TaTe2(20-1) (C2/m) on a Fe(110) (Im-3m) substrate / r2SCAN+rVV10 / ideal work of separation (W_sep): 1.65 J/m2 / minimum distance across the interface d_min: 2.58 Å / contact potential difference: -0.0704 eV
Ti(0001) (P6_3/mmc) on a TaO2(100) (P4_2/mnm) substrate / r2SCAN+rVV10 / ideal work of separation (W_sep): 4.18 J/m2 / minimum distance across the interface d_min: 2.03 Å / contact potential difference: 0.466 eV